DFT results

Q: What does MACE-MPA-0 (machine-learned potential) give for Ni3Sb (P6_3/mmc)?
A: The bulk modulus is 157 GPa.

Task: estimate the DFT-PBEsol result for ZrRuCoAl (F-43m) (same cell size and shape as ZrRuCoGa).
Answer: bulk modulus 197 GPa

Task: estimate the PET-OMat-S (machine-learned potential) result for VIr2NbO8 (Cmm2).
Answer: bulk modulus 222 GPa

Task: estimate the PET-OMat-S (machine-learned potential) result for TaTiVMo5 (I4mm).
Answer: bulk modulus 213 GPa

Task: estimate the PET-OMat-S (machine-learned potential) result for KBiHf2O6 (Amm2).
Answer: bulk modulus 136 GPa

Q: What does DFT-r2SCAN give for PbBi2O6 (P-31m) (on the lattice of CaBi2O6)?
A: The bulk modulus is 122 GPa.

Task: estimate the MACE-MPA-0 (machine-learned potential) result for HgPt5Pd2 (I4/mmm).
Answer: bulk modulus 188 GPa

Q: What does SevenNet-l3i5 (machine-learned potential) give for Ga3BN2P2 (P3m1)?
A: The bulk modulus is 92 GPa.

Q: What does DFT-HSE06 give for Ac2OH4 (R-3m)?
A: The bulk modulus is 82 GPa.

Q: What does PET-MAD-S 1.6+D3(BJ) (machine-learned potential) give for ScGaCl6 (C2)?
A: The bulk modulus is 18 GPa.

Q: What does DFT-PBEsol give for Fe2RhCo2NiGa2 (P-4m2)?
A: The bulk modulus is 201 GPa.

Task: estimate the PET-OMat-S (machine-learned potential) result for VRu8 (I4/mmm).
Answer: bulk modulus 278 GPa

Q: What does PET-MAD-S 1.6 (machine-learned potential) give for HfTiAsB (P6_3mc)?
A: The bulk modulus is 148 GPa.

Q: What does DFT-PBEsol give for PrTeCl (P4/nmm)?
A: The bulk modulus is 61 GPa.

Q: What does MACE-MPA-0 (machine-learned potential) give for Co3Cu (Pmmn)?
A: The bulk modulus is 165 GPa.

Task: estimate the DFT-PBEsol result for 211 MAX phase Zr2AlC.
Answer: bulk modulus 132 GPa

Q: What does Stillinger-Weber (force field) give for ordered Cd0.5Hg0.5Se0.25Te0.75 (P3m1)?
A: The bulk modulus is 44 GPa.

Q: What does DFT-PBEsol give for B19 NbPt?
A: The bulk modulus is 256 GPa.

Q: What does MACE-MPA-0 (machine-learned potential) give for ordered Ba1.5Sr0.5PdO3 (C2)?
A: The bulk modulus is 78 GPa.

Q: What does MACE-MPA-0 (machine-learned potential) give for VNi5 (C2/m)?
A: The bulk modulus is 213 GPa.

Q: What does DFT-PBEsol give for Cu2MnTiS4 (Fmm2)?
A: The bulk modulus is 84 GPa.

Task: estimate the MACE-MPA-0 (machine-learned potential) result for HfCoC2 (P4/nmm).
Answer: bulk modulus 250 GPa

Q: What does DFT-PBEsol give for Ti2CoVSi2 (R3m)?
A: The bulk modulus is 158 GPa.

Q: What does DFT-PBEsol give for LiMgAl4 (F-43m)?
A: The bulk modulus is 58 GPa.